Relaxed structures from a DFT study of Re on Sn's site in SnO2 (P42/mnm)

They can include metastable forms and reference structures, such as a clean host or a free molecule. Learned potentials proposed many of the starting structures, and made any amorphous part.

A periodic cell (O80ReSn39, charge +2, net moment 1 μB), relaxed in HSE06:
120
Lattice="9.5091 -4.7546 -6.3757 -4.7546 -9.5091 6.3757 -9.5091 4.7546 -6.3757" pbc="T T T"
O 0.88 -0.877 -11.274
O 1.439 -3.265 -9.581
O -1.439 -1.45 -9.584
O -3.264 1.43 -9.583
Sn 0 0 -9.543
O -3.848 -5.712 -7.955
O -0.925 -3.843 -7.968
O 3.841 -3.833 -7.98
Sn -2.369 -2.382 -7.961
Sn 2.382 -2.377 -7.971
O -3.813 -0.929 -7.975
O 0.922 -0.921 -7.975
O -5.65 0.912 -7.973
O -3.424 -8.174 -6.376
O -1.497 -6.243 -6.376
O 3.3 -6.211 -6.376
Sn 0.005 -4.756 -6.376
Sn 4.741 -4.751 -6.376
Sn -4.761 -4.746 -6.376
O -3.295 -3.308 -6.376
O 1.461 -3.3 -6.376
O 6.208 -3.3 -6.376
O -6.203 -1.462 -6.376
O -1.445 -1.46 -6.376
Sn -4.736 -0.019 -6.376
Sn 0 0 -6.376
O -8.046 1.457 -6.376
O -3.295 1.452 -6.376
O -5.635 -8.632 -4.899
O -0.959 -8.592 -4.8
O 3.844 -8.584 -4.781
Sn 7.117 -7.154 -4.754
Sn -7.166 -7.104 -4.792
Sn -2.363 -7.11 -4.754
Sn 2.377 -7.132 -4.781
O -3.848 -5.712 -4.796
O 0.91 -5.68 -4.781
O 5.713 -5.672 -4.8
O -5.68 -3.844 -4.778
O -0.925 -3.843 -4.783
O 3.841 -3.833 -4.771
Sn -7.132 -2.377 -4.78
Sn -2.369 -2.382 -4.79
Sn 2.382 -2.377 -4.781
O -8.585 -0.911 -4.778
O -3.813 -0.929 -4.776
O 0.922 -0.921 -4.777
O -5.65 0.912 -4.779
Sn -7.098 2.349 -4.792
O -1.491 -10.94 -3.208
Sn -0.017 -9.494 -3.192
Sn 4.748 -9.519 -3.184
O -3.317 -8.059 -3.208
O 6.217 -8.066 -3.171
O 1.447 -8.049 -3.191
O -6.194 -6.245 -3.205
O -1.463 -6.198 -3.172
O 3.307 -6.215 -3.191
Sn -4.761 -4.764 -3.192
Sn 4.77 -4.77 -3.192
Sn -9.526 -4.739 -3.184
Sn 0.005 -4.745 -3.184
O -8.063 -3.295 -3.185
O -3.293 -3.312 -3.204
O 1.439 -3.265 -3.171
O -6.202 -1.46 -3.185
O -1.439 -1.45 -3.168
O -10.972 -1.443 -3.204
Sn -9.504 0.009 -3.192
Sn -4.739 -0.016 -3.184
Sn 0 0 -3.208
O -3.265 1.43 -3.168
Sn 2.343 -11.858 -1.583
O 0.895 -10.421 -1.597
O -5.678 -8.588 -1.599
O -0.943 -8.581 -1.6
O 3.829 -8.599 -1.597
Sn -7.138 -7.133 -1.595
Sn -2.387 -7.127 -1.586
Sn 2.377 -7.132 -1.595
O -8.597 -5.676 -1.605
O -3.831 -5.667 -1.593
O 0.924 -5.665 -1.597
O -10.468 -3.837 -1.576
O -5.665 -3.83 -1.595
O -0.907 -3.797 -1.58
Sn -11.872 -2.356 -1.622
Sn -7.132 -2.377 -1.595
Sn -2.392 -2.399 -1.622
Sn 2.411 -2.406 -1.583
O -8.6 -0.925 -1.594
O -3.796 -0.917 -1.575
O 0.88 -0.877 -1.477
O -1.46 -10.961 0
O 3.29 -10.967 0
Sn -0.02 -9.49 0
O -3.311 -8.049 0
O 1.447 -8.047 0
O -10.963 -6.21 0
O -6.216 -6.209 0
O -1.461 -6.201 0
Sn -9.497 -4.758 0
Sn -4.761 -4.753 0
Sn 0.006 -4.763 0
O -8.056 -3.299 0
O -3.259 -3.267 0
O -1.331 -1.336 0
Re -0.001 0 0
O 0.895 -10.422 1.597
O -5.678 -8.588 1.599
O -0.943 -8.581 1.6
Sn -7.138 -7.133 1.595
Sn -2.387 -7.127 1.586
O -8.597 -5.676 1.605
O -3.831 -5.666 1.593
O -0.907 -3.797 1.579
O -1.491 -10.94 3.207
O -3.317 -8.059 3.208
O -6.194 -6.245 3.205
O -5.635 -8.632 4.899

A periodic cell (O80ReSn39, charge +1, net moment 2 μB), relaxed in HSE06:
120
Lattice="9.5091 -4.7546 -6.3757 -4.7546 -9.5091 6.3757 -9.5091 4.7546 -6.3757" pbc="T T T"
O 0.883 -0.882 -11.266
O 1.435 -3.271 -9.582
O -1.441 -1.453 -9.572
O -3.282 1.446 -9.568
O -3.84 -5.698 -7.958
O -0.927 -3.84 -7.969
O 3.835 -3.83 -7.98
Sn -2.374 -2.378 -7.966
Sn 2.373 -2.375 -7.976
O -3.824 -0.922 -7.972
O 0.916 -0.916 -7.981
O -5.667 0.922 -7.97
O -3.375 -8.126 -6.376
O -1.484 -6.235 -6.376
O 3.299 -6.209 -6.377
Sn -0.003 -4.76 -6.378
Sn -4.759 -4.748 -6.375
Sn 4.746 -4.75 -6.377
O -3.298 -3.302 -6.376
O 1.454 -3.301 -6.382
O 6.205 -3.295 -6.375
O -6.208 -1.456 -6.375
O -1.451 -1.457 -6.375
Sn -4.747 -0.005 -6.376
Sn 0 0 -6.376
O -8.047 1.452 -6.377
O -3.295 1.456 -6.37
O -5.66 -8.604 -4.83
O -0.947 -8.593 -4.796
O 3.841 -8.586 -4.779
Sn -7.139 -7.125 -4.783
Sn -2.385 -7.127 -4.772
Sn 2.379 -7.132 -4.781
Sn 7.13 -7.127 -4.771
O -3.842 -5.69 -4.787
O 0.914 -5.68 -4.785
O 5.692 -5.668 -4.79
O -5.676 -3.834 -4.778
O -0.926 -3.84 -4.785
O 3.835 -3.833 -4.778
Sn -7.132 -2.377 -4.781
Sn -2.375 -2.379 -4.785
Sn 2.379 -2.381 -4.786
O -8.589 -0.917 -4.779
O -3.824 -0.924 -4.779
O 0.926 -0.926 -4.785
O -5.66 0.919 -4.776
Sn -7.114 2.361 -4.795
O -1.488 -10.943 -3.206
Sn -4.769 -9.494 -3.18
Sn -0.012 -9.498 -3.192
Sn 4.759 -9.513 -3.184
O -3.307 -8.062 -3.196
O 1.451 -8.051 -3.191
O 6.217 -8.055 -3.183
O -6.2 -6.224 -3.192
O -1.463 -6.209 -3.185
O 3.302 -6.21 -3.189
Sn -9.515 -4.751 -3.188
Sn -4.756 -4.754 -3.187
Sn 0.001 -4.754 -3.189
Sn 4.76 -4.757 -3.188
O -8.057 -3.298 -3.186
O -3.292 -3.3 -3.191
O 1.445 -3.285 -3.184
O -10.972 -1.453 -3.193
O -6.206 -1.457 -3.185
O -1.448 -1.446 -3.18
Sn -9.514 0.005 -3.192
Sn -4.743 -0.01 -3.184
Sn 0.015 -0.015 -3.195
O -3.268 1.435 -3.169
Sn 2.359 -11.869 -1.581
O 0.905 -10.427 -1.6
O -5.681 -8.583 -1.591
O -0.931 -8.584 -1.596
O 3.833 -8.592 -1.597
Sn -7.134 -7.127 -1.59
Sn -2.38 -7.129 -1.59
Sn 2.377 -7.132 -1.595
O -8.59 -5.675 -1.598
O -3.829 -5.668 -1.591
O 0.921 -5.674 -1.597
O -10.447 -3.84 -1.586
O -5.669 -3.828 -1.591
O -0.912 -3.819 -1.589
Sn -11.885 -2.382 -1.605
Sn -7.134 -2.377 -1.594
Sn -2.37 -2.381 -1.604
Sn 2.384 -2.383 -1.593
O -8.596 -0.922 -1.597
O -3.808 -0.916 -1.58
O 0.905 -0.904 -1.545
O -1.46 -10.964 -0.006
O 3.292 -10.96 0.001
Sn -0.008 -9.503 0
O -3.304 -8.051 0
O 1.453 -8.052 0
O -10.96 -6.213 -0.001
O -6.209 -6.207 0.006
O -1.457 -6.206 0
Sn -9.501 -4.759 0.001
Sn 0.004 -4.76 -0.001
Sn -4.752 -4.748 0.002
O -8.054 -3.299 0.001
O -3.272 -3.273 0.001
O -1.38 -1.383 0
Re 0 0 0
O 0.912 -10.43 1.595
O -5.671 -8.592 1.605
O -0.931 -8.586 1.596
Sn -7.128 -7.134 1.6
Sn -2.381 -7.13 1.59
O -8.59 -5.678 1.604
O -3.828 -5.669 1.593
O -0.915 -3.81 1.582
O -1.473 -10.954 3.192
O -3.314 -8.055 3.196
O -6.19 -6.237 3.206
O -5.639 -8.626 4.89

A periodic cell (O80ReSn39, net moment 3 μB), relaxed in HSE06:
120
Lattice="9.5091 -4.7546 -6.3757 -4.7546 -9.5091 6.3757 -9.5091 4.7546 -6.3757" pbc="T T T"
O 0.905 -0.905 -11.182
O 1.446 -3.291 -9.567
O -1.455 -1.453 -9.561
Sn 0 0 -9.563
O -3.289 1.45 -9.566
O -3.833 -5.678 -7.969
O -0.926 -3.835 -7.969
O 3.831 -3.832 -7.971
Sn -2.381 -2.376 -7.969
Sn 2.374 -2.378 -7.97
O -3.836 -0.919 -7.968
O 0.921 -0.922 -7.969
O -5.679 0.929 -7.972
O -3.319 -8.074 -6.376
O -1.463 -6.221 -6.376
O 3.299 -6.21 -6.376
Sn -4.755 -4.754 -6.376
Sn -0.006 -4.758 -6.376
Sn 4.753 -4.752 -6.376
O -3.301 -3.298 -6.376
O 1.452 -3.301 -6.376
O 6.208 -3.297 -6.376
O -6.213 -1.452 -6.376
O -1.457 -1.455 -6.376
Sn -4.76 0.008 -6.376
Sn 0 0 -6.376
O -8.052 1.453 -6.376
O -3.298 1.458 -6.376
O -5.66 -8.603 -4.806
O -0.923 -8.591 -4.782
O 3.834 -8.587 -4.782
Sn -7.123 -7.14 -4.785
Sn -2.385 -7.141 -4.784
Sn 2.377 -7.131 -4.782
Sn 7.14 -7.121 -4.784
O -3.833 -5.678 -4.783
O 0.92 -5.676 -4.782
O 5.678 -5.672 -4.782
O -5.675 -3.832 -4.781
O -0.926 -3.835 -4.783
O 3.831 -3.831 -4.78
Sn -7.132 -2.377 -4.782
Sn -2.381 -2.376 -4.782
Sn 2.374 -2.378 -4.782
O -8.589 -0.923 -4.781
O -3.836 -0.919 -4.784
O 0.921 -0.922 -4.783
O -5.679 0.929 -4.779
Sn -7.141 2.386 -4.785
O -1.466 -10.958 -3.19
Sn 0 -9.511 -3.187
Sn 4.758 -9.508 -3.188
O -3.3 -8.055 -3.186
O 1.456 -8.054 -3.188
O 6.212 -8.049 -3.191
O -6.201 -6.218 -3.191
O -1.458 -6.213 -3.191
O 3.298 -6.209 -3.188
Sn -9.509 -4.756 -3.189
Sn -4.751 -4.753 -3.188
Sn -0.004 -4.755 -3.188
Sn 4.754 -4.752 -3.187
O -8.053 -3.3 -3.187
O -3.297 -3.295 -3.185
O 1.446 -3.291 -3.185
O -10.967 -1.459 -3.185
O -6.211 -1.454 -3.188
O -1.455 -1.453 -3.19
Sn -9.513 -0.001 -3.188
Sn -4.755 0.002 -3.189
Sn 0 0 -3.189
O -3.289 1.45 -3.186
Sn 2.386 -11.895 -1.591
O 0.924 -10.437 -1.596
O -5.676 -8.587 -1.593
O -0.919 -8.589 -1.592
O 3.835 -8.586 -1.595
Sn -7.129 -7.13 -1.594
Sn -2.374 -7.132 -1.594
Sn 2.377 -7.132 -1.594
O -8.586 -5.677 -1.596
O -3.828 -5.673 -1.593
O 0.92 -5.677 -1.595
O -10.433 -3.837 -1.593
O -5.675 -3.833 -1.594
O -0.922 -3.831 -1.593
Sn -11.895 -2.387 -1.592
Sn -7.132 -2.377 -1.594
Sn -2.369 -2.367 -1.592
Sn 2.368 -2.368 -1.591
O -8.589 -0.921 -1.594
O -3.831 -0.917 -1.593
O 0.905 -0.905 -1.57
O -1.456 -10.967 0
O 3.297 -10.961 0
Sn 0.005 -9.516 0
O -3.298 -8.053 0
O 1.458 -8.056 0
O -10.962 -6.212 0
O -6.207 -6.208 0
O -1.454 -6.21 0
Sn -9.508 -4.756 0
Sn -4.749 -4.75 0
Sn 0.001 -4.754 0
O -8.054 -3.299 0
O -3.292 -3.288 0
O -1.436 -1.435 0
Re 0 0 0
O 0.924 -10.437 1.596
O -5.676 -8.587 1.593
O -0.919 -8.589 1.592
Sn -7.129 -7.13 1.594
Sn -2.374 -7.132 1.593
O -8.586 -5.677 1.595
O -3.828 -5.673 1.593
O -0.922 -3.831 1.593
O -1.466 -10.958 3.19
O -3.3 -8.055 3.185
O -6.201 -6.218 3.191
O -5.66 -8.603 4.806

A periodic cell (O80ReSn39, charge +2, net moment 1 μB), relaxed in DD-r2SCAN (24.3% exact exchange):
120
Lattice="9.4416 -4.7208 -6.343 -4.7208 -9.4416 6.343 -9.4416 4.7208 -6.343" pbc="T T T"
O 0.878 -0.875 -11.21
O 1.427 -3.243 -9.531
O -1.427 -1.439 -9.535
Sn 0 0 -9.493
O -3.242 1.417 -9.533
O -3.818 -5.674 -7.914
O -0.919 -3.814 -7.928
O 3.813 -3.803 -7.939
Sn -2.351 -2.366 -7.92
Sn 2.366 -2.36 -7.929
O -3.784 -0.924 -7.934
O 0.919 -0.917 -7.933
O -5.612 0.908 -7.932
O -3.397 -8.114 -6.343
O -1.481 -6.195 -6.343
O 3.28 -6.165 -6.343
Sn -4.728 -4.713 -6.343
Sn 0.005 -4.724 -6.343
Sn 4.709 -4.718 -6.343
O -3.272 -3.287 -6.343
O 1.449 -3.279 -6.343
O 6.165 -3.281 -6.343
O -6.156 -1.451 -6.343
O -1.432 -1.448 -6.343
Sn -4.702 -0.019 -6.343
Sn 0 0 -6.343
O -7.992 1.448 -6.343
O -3.273 1.44 -6.343
O -5.598 -8.568 -4.867
O -0.953 -8.529 -4.776
O 3.815 -8.522 -4.756
Sn -7.112 -7.056 -4.767
Sn 2.361 -7.082 -4.756
O -3.818 -5.674 -4.772
O 0.906 -5.641 -4.756
O 5.675 -5.634 -4.776
O -5.642 -3.816 -4.754
O -0.919 -3.814 -4.758
Sn -7.081 -2.361 -4.756
Sn -2.351 -2.366 -4.765
Sn 2.366 -2.36 -4.756
O -8.52 -0.906 -4.754
O -3.784 -0.924 -4.751
O 0.919 -0.917 -4.752
O -5.612 0.908 -4.754
Sn -7.049 2.334 -4.767
Sn -2.343 -7.058 -4.729
Sn 7.065 -7.105 -4.729
O 3.813 -3.803 -4.746
O -1.478 -10.86 -3.191
Sn 4.715 -9.452 -3.167
Sn -0.015 -9.427 -3.175
O -3.293 -8.004 -3.191
O 1.435 -7.994 -3.174
O 6.171 -8.012 -3.154
O -6.147 -6.199 -3.188
O -1.449 -6.151 -3.154
O 3.287 -6.169 -3.174
Sn -9.457 -4.706 -3.168
Sn -4.727 -4.731 -3.176
Sn 0.007 -4.711 -3.167
Sn 4.737 -4.736 -3.175
O -8.007 -3.273 -3.168
O -3.271 -3.291 -3.189
O 1.427 -3.243 -3.155
O -10.89 -1.43 -3.189
O -6.155 -1.449 -3.168
O -1.427 -1.439 -3.151
Sn -9.435 0.009 -3.176
Sn -4.705 -0.015 -3.168
Sn 0 0 -3.193
O -3.242 1.418 -3.152
Sn 2.329 -11.777 -1.576
O 0.892 -10.351 -1.588
O -5.639 -8.526 -1.59
O -0.936 -8.519 -1.591
O 3.8 -8.537 -1.589
Sn -7.086 -7.082 -1.586
Sn -2.369 -7.077 -1.577
Sn 2.361 -7.082 -1.587
O -8.533 -5.639 -1.596
O -3.801 -5.629 -1.585
O 0.922 -5.626 -1.589
O -10.395 -3.809 -1.567
O -5.626 -3.801 -1.587
O -0.901 -3.769 -1.571
Sn -7.081 -2.361 -1.586
Sn -2.377 -2.384 -1.614
Sn 2.392 -2.387 -1.576
Sn -11.785 -2.337 -1.614
O -8.535 -0.921 -1.587
O -3.767 -0.913 -1.567
O 0.878 -0.875 -1.476
O -1.447 -10.882 0
O 3.272 -10.89 0
Sn -0.018 -9.424 0
O -3.288 -7.995 0
O 1.436 -7.992 0
O -10.885 -6.162 0
O -6.169 -6.164 0
O -1.448 -6.155 0
Sn -9.429 -4.725 0
Sn -4.725 -4.719 0
Sn 0.008 -4.73 0
O -8 -3.277 0
O -3.239 -3.248 0
O -1.323 -1.328 0
Re 0 0 0
O 0.892 -10.351 1.589
O -5.639 -8.526 1.591
O -0.936 -8.519 1.592
Sn -7.086 -7.082 1.587
Sn -2.369 -7.077 1.578
O -8.533 -5.639 1.597
O -3.801 -5.629 1.585
O -0.901 -3.769 1.571
O -1.478 -10.86 3.191
O -3.293 -8.004 3.192
O -6.147 -6.199 3.188
O -5.598 -8.568 4.867

A periodic cell (O80ReSn39, charge +1, net moment 2 μB), relaxed in DD-r2SCAN (24.3% exact exchange):
120
Lattice="9.4416 -4.7208 -6.343 -4.7208 -9.4416 6.343 -9.4416 4.7208 -6.343" pbc="T T T"
O 0.881 -0.88 -11.201
O 1.424 -3.25 -9.532
O -1.429 -1.442 -9.522
O -3.261 1.433 -9.518
O -3.811 -5.66 -7.917
O -0.921 -3.81 -7.928
O 3.806 -3.801 -7.938
Sn -2.357 -2.362 -7.925
Sn 2.357 -2.358 -7.934
O -3.794 -0.918 -7.931
O 0.912 -0.913 -7.939
O -5.629 0.917 -7.929
O -3.347 -8.065 -6.343
O -1.468 -6.187 -6.343
O 3.278 -6.164 -6.344
Sn -4.725 -4.715 -6.341
Sn -0.003 -4.727 -6.345
Sn 4.713 -4.717 -6.344
O -3.276 -3.281 -6.343
O 1.443 -3.28 -6.348
O 6.162 -3.276 -6.342
O -6.162 -1.445 -6.343
O -1.438 -1.445 -6.342
Sn -4.713 -0.006 -6.343
Sn 0 0 -6.343
O -7.993 1.442 -6.344
O -3.274 1.443 -6.337
O -5.623 -8.541 -4.799
O -0.941 -8.53 -4.77
O 3.811 -8.524 -4.754
Sn -7.089 -7.075 -4.758
Sn 2.362 -7.082 -4.757
O -3.813 -5.651 -4.762
O 0.91 -5.642 -4.76
O 5.653 -5.631 -4.765
O -5.638 -3.806 -4.754
O -0.921 -3.811 -4.759
O 3.807 -3.804 -4.753
Sn -7.081 -2.36 -4.756
Sn -2.357 -2.363 -4.76
Sn 2.363 -2.365 -4.761
O -8.524 -0.912 -4.754
O -3.795 -0.92 -4.755
O 0.921 -0.921 -4.761
O -5.622 0.915 -4.751
Sn -7.065 2.345 -4.77
Sn -2.365 -7.075 -4.747
Sn 7.078 -7.079 -4.746
O -1.475 -10.864 -3.189
Sn -4.735 -9.428 -3.162
Sn -0.012 -9.432 -3.175
Sn 4.725 -9.447 -3.167
O -3.284 -8.007 -3.179
O 1.438 -7.996 -3.174
O 6.171 -8.001 -3.166
O -6.155 -6.178 -3.175
O -1.449 -6.162 -3.168
O 3.281 -6.165 -3.173
Sn -9.447 -4.718 -3.172
Sn -4.722 -4.721 -3.171
Sn 0.002 -4.721 -3.172
Sn 4.726 -4.724 -3.171
O -8.002 -3.277 -3.17
O -3.271 -3.279 -3.175
O 1.434 -3.264 -3.168
O -10.891 -1.441 -3.177
O -6.159 -1.446 -3.169
O -1.437 -1.435 -3.163
Sn -9.445 0.005 -3.175
Sn -4.709 -0.01 -3.168
Sn 0.014 -0.014 -3.18
O -3.246 1.422 -3.153
Sn 2.344 -11.787 -1.573
O 0.901 -10.356 -1.591
O -5.642 -8.521 -1.582
O -0.926 -8.522 -1.588
O 3.804 -8.53 -1.588
Sn -7.084 -7.077 -1.581
Sn -2.364 -7.079 -1.582
Sn 2.361 -7.082 -1.586
O -8.528 -5.638 -1.589
O -3.8 -5.631 -1.583
O 0.917 -5.636 -1.589
O -10.374 -3.811 -1.578
O -5.631 -3.8 -1.582
O -0.908 -3.79 -1.58
Sn -11.798 -2.363 -1.596
Sn -7.083 -2.36 -1.586
Sn -2.355 -2.366 -1.596
Sn 2.368 -2.367 -1.585
O -8.532 -0.918 -1.589
O -3.779 -0.912 -1.572
O 0.902 -0.901 -1.544
O -1.447 -10.885 -0.005
O 3.273 -10.883 0.001
Sn -0.008 -9.436 0
O -3.282 -7.997 0
O 1.441 -7.997 0
O -10.883 -6.166 0
O -6.163 -6.162 0.006
O -1.445 -6.161 0.001
Sn -9.434 -4.725 0.001
Sn -4.718 -4.715 0.002
Sn 0.004 -4.727 -0.001
O -7.999 -3.278 0.001
O -3.252 -3.255 0.001
O -1.374 -1.377 0
Re 0 0 0
O 0.908 -10.359 1.586
O -5.633 -8.529 1.596
O -0.926 -8.524 1.588
Sn -7.077 -7.083 1.592
Sn -2.364 -7.08 1.582
O -8.527 -5.641 1.596
O -3.799 -5.631 1.586
O -0.91 -3.782 1.574
O -1.46 -10.875 3.176
O -3.291 -8 3.18
O -6.145 -6.192 3.19
O -5.601 -8.562 4.859

A periodic cell (O80ReSn39, net moment 3 μB), relaxed in DD-r2SCAN (24.3% exact exchange):
120
Lattice="9.4416 -4.7208 -6.343 -4.7208 -9.4416 6.343 -9.4416 4.7208 -6.343" pbc="T T T"
O 0.903 -0.903 -11.118
O 1.435 -3.27 -9.517
O -1.443 -1.442 -9.512
Sn 0 0 -9.512
O -3.269 1.438 -9.516
O -3.804 -5.639 -7.928
O -0.921 -3.805 -7.928
O 3.802 -3.803 -7.93
Sn -2.363 -2.359 -7.928
Sn 2.358 -2.361 -7.929
O -3.807 -0.915 -7.927
O 0.917 -0.918 -7.927
O -5.64 0.923 -7.931
O -3.292 -8.013 -6.343
O -1.449 -6.172 -6.343
O 3.277 -6.164 -6.343
Sn -4.721 -4.721 -6.343
Sn -0.005 -4.724 -6.343
Sn 4.72 -4.72 -6.343
O -3.279 -3.277 -6.343
O 1.441 -3.279 -6.343
O 6.163 -3.277 -6.343
O -6.167 -1.441 -6.343
O -1.445 -1.443 -6.343
Sn -4.726 0.006 -6.343
Sn 0 0 -6.343
O -7.998 1.442 -6.343
O -3.277 1.446 -6.343
O -5.624 -8.538 -4.775
O -0.918 -8.528 -4.757
O 3.804 -8.525 -4.757
Sn -7.073 -7.089 -4.76
Sn -2.367 -7.089 -4.758
Sn 2.36 -7.081 -4.757
Sn 7.087 -7.073 -4.758
O -3.804 -5.639 -4.758
O 0.916 -5.637 -4.757
O 5.639 -5.635 -4.757
O -5.637 -3.803 -4.756
O -0.921 -3.805 -4.758
O 3.802 -3.803 -4.756
Sn -7.081 -2.36 -4.757
Sn -2.363 -2.359 -4.757
Sn 2.358 -2.361 -4.757
O -8.526 -0.918 -4.756
O -3.807 -0.915 -4.759
O 0.916 -0.918 -4.758
O -5.64 0.923 -4.755
Sn -7.089 2.368 -4.76
O -1.452 -10.88 -3.173
Sn 0 -9.443 -3.17
Sn 4.724 -9.441 -3.172
O -3.278 -8 -3.169
O 1.444 -7.999 -3.172
O 6.165 -7.995 -3.174
O -6.156 -6.171 -3.174
O -1.445 -6.167 -3.174
O 3.277 -6.163 -3.172
Sn -9.441 -4.722 -3.172
Sn -4.718 -4.72 -3.171
Sn -0.003 -4.721 -3.172
Sn 4.72 -4.719 -3.17
O -7.998 -3.278 -3.171
O -3.276 -3.274 -3.169
O 1.435 -3.27 -3.168
O -10.886 -1.446 -3.169
O -6.165 -1.442 -3.171
O -1.443 -1.442 -3.174
Sn -9.445 0 -3.171
Sn -4.721 0.002 -3.172
Sn 0 0 -3.174
O -3.269 1.438 -3.169
Sn 2.368 -11.809 -1.582
O 0.919 -10.365 -1.588
O -5.638 -8.524 -1.585
O -0.914 -8.526 -1.584
O 3.805 -8.524 -1.587
Sn -7.079 -7.08 -1.586
Sn -2.358 -7.082 -1.585
Sn 2.36 -7.081 -1.586
O -8.523 -5.639 -1.587
O -3.8 -5.636 -1.584
O 0.916 -5.638 -1.586
O -10.36 -3.807 -1.585
O -5.637 -3.804 -1.585
O -0.917 -3.802 -1.585
Sn -11.808 -2.368 -1.584
Sn -7.081 -2.36 -1.586
Sn -2.354 -2.352 -1.584
Sn 2.352 -2.353 -1.583
O -8.525 -0.916 -1.585
O -3.803 -0.914 -1.585
O 0.903 -0.903 -1.568
O -1.444 -10.887 0
O 3.276 -10.883 0
Sn 0.005 -9.448 0
O -3.276 -7.998 0
O 1.446 -8.001 0
O -10.884 -6.165 0
O -6.162 -6.162 0
O -1.442 -6.164 0
Sn -9.441 -4.722 0
Sn -4.716 -4.718 0
Sn 0 -4.72 0
O -7.998 -3.277 0
O -3.272 -3.269 0
O -1.429 -1.429 0
Re 0 0 0
O 0.919 -10.365 1.588
O -5.638 -8.524 1.585
O -0.914 -8.526 1.584
Sn -7.079 -7.08 1.586
Sn -2.358 -7.082 1.586
O -8.523 -5.638 1.587
O -3.8 -5.636 1.585
O -0.917 -3.802 1.585
O -1.452 -10.88 3.174
O -3.278 -8 3.17
O -6.156 -6.171 3.175
O -5.624 -8.538 4.775

A periodic cell (O80ReSn39, charge +2, net moment 1 μB), relaxed in r2SCAN:
120
Lattice="9.5192 -4.7596 -6.4013 -4.7596 -9.5192 6.4013 -9.5192 4.7596 -6.4013" pbc="T T T"
O 0.884 -0.881 -11.316
O 1.438 -3.268 -9.619
O -1.439 -1.452 -9.623
Sn 0 0 -9.579
O -3.267 1.429 -9.621
O -3.852 -5.719 -7.986
O -0.925 -3.846 -8.001
O 3.845 -3.836 -8.013
Sn -2.371 -2.385 -7.993
Sn 2.385 -2.379 -8.003
O -3.816 -0.931 -8.007
O 0.925 -0.924 -8.005
O -5.656 0.915 -8.005
O -3.418 -8.174 -6.401
O -1.492 -6.244 -6.401
O 3.306 -6.217 -6.401
Sn -4.766 -4.751 -6.401
Sn 0.006 -4.762 -6.401
Sn 4.746 -4.756 -6.401
O -3.298 -3.313 -6.401
O 1.462 -3.305 -6.401
O 6.215 -3.306 -6.401
O -6.208 -1.463 -6.401
O -1.445 -1.461 -6.401
Sn -4.741 -0.019 -6.401
Sn 0 0 -6.401
O -8.055 1.458 -6.401
O -3.3 1.453 -6.401
O -5.643 -8.639 -4.915
O -0.96 -8.602 -4.82
O 3.847 -8.593 -4.8
Sn 7.124 -7.162 -4.775
Sn -7.171 -7.113 -4.811
Sn -2.364 -7.118 -4.775
Sn 2.38 -7.14 -4.8
O -3.852 -5.719 -4.816
O 0.914 -5.686 -4.799
O 5.72 -5.678 -4.82
O -5.687 -3.848 -4.797
O -0.925 -3.846 -4.802
O 3.845 -3.836 -4.789
Sn -7.139 -2.38 -4.799
Sn -2.371 -2.385 -4.809
Sn 2.385 -2.379 -4.8
O -8.591 -0.913 -4.797
O -3.816 -0.931 -4.795
O 0.925 -0.923 -4.797
O -5.657 0.915 -4.797
Sn -7.107 2.353 -4.811
O -1.492 -10.949 -3.22
Sn -0.016 -9.504 -3.204
Sn 4.754 -9.529 -3.197
O -3.319 -8.069 -3.221
O 1.448 -8.059 -3.204
O 6.223 -8.076 -3.184
O -6.197 -6.252 -3.217
O -1.462 -6.203 -3.184
O 3.313 -6.221 -3.204
Sn -4.765 -4.77 -3.204
Sn 0.006 -4.751 -3.196
Sn 4.776 -4.775 -3.204
Sn -9.535 -4.745 -3.197
O -8.071 -3.299 -3.197
O -3.296 -3.317 -3.216
O 1.438 -3.268 -3.184
O -6.206 -1.461 -3.197
O -1.439 -1.452 -3.18
O -10.982 -1.444 -3.217
Sn -9.513 0.009 -3.204
Sn -4.743 -0.016 -3.197
Sn 0 0 -3.223
O -3.267 1.429 -3.181
Sn 2.348 -11.873 -1.59
O 0.898 -10.435 -1.604
O -5.684 -8.597 -1.604
O -0.943 -8.589 -1.606
O 3.832 -8.607 -1.604
Sn -7.144 -7.141 -1.601
Sn -2.388 -7.135 -1.592
Sn 2.38 -7.14 -1.602
O -8.604 -5.684 -1.612
O -3.833 -5.675 -1.599
O 0.928 -5.672 -1.604
O -10.479 -3.842 -1.581
O -5.672 -3.834 -1.601
O -0.907 -3.801 -1.585
Sn -11.883 -2.358 -1.626
Sn -7.139 -2.38 -1.601
Sn -2.395 -2.402 -1.626
Sn 2.413 -2.407 -1.59
O -8.606 -0.927 -1.601
O -3.799 -0.918 -1.581
O 0.884 -0.881 -1.486
O -1.459 -10.973 0
O 3.297 -10.978 0
Sn -0.018 -9.501 0
O -3.314 -8.059 0
O 1.449 -8.057 0
O -10.974 -6.214 0
O -6.221 -6.215 0
O -1.46 -6.207 0
Sn -9.505 -4.764 0
Sn -4.765 -4.758 0
Sn 0.008 -4.77 0
O -8.064 -3.303 0
O -3.267 -3.276 0
O -1.341 -1.346 0
Re 0 0 0
O 0.898 -10.435 1.604
O -5.684 -8.597 1.604
O -0.943 -8.589 1.606
Sn -7.144 -7.141 1.602
Sn -2.388 -7.135 1.592
O -8.604 -5.685 1.612
O -3.833 -5.674 1.6
O -0.907 -3.801 1.585
O -1.492 -10.949 3.22
O -3.319 -8.068 3.222
O -6.197 -6.252 3.218
O -5.643 -8.639 4.915
